Ge2IBr3, sheet | r2SCAN meta-GGA (remark: doubtful: it includes the strain energy of another functional's geometry) | energy of mixing from GeI2 and GeBr2 as such sheets: 2.684 meV/atom
GeIBr, nanosheet | DFT-LDA (remark: doubtful: it includes the strain energy of another functional's geometry) | energy of mixing from GeI2 and GeBr2 as such sheets: 4.507 meV/atom